Simulation summary

r2SCAN+U predicts that Cu₅FeAl₂Cr₂O₁₀ in C2/m (remark: the magnetic order is undecided) has a maximum local magnetic moment of 3.97 Bohr magnetons, a magnetization of 0.05 T and a min(E_non-FM) − EFM of -17 meV per magnetic atom.

r2SCAN predicts that BeTl₂GeSb₄ in I4̄ has a bulk elastic modulus of 45 GPa.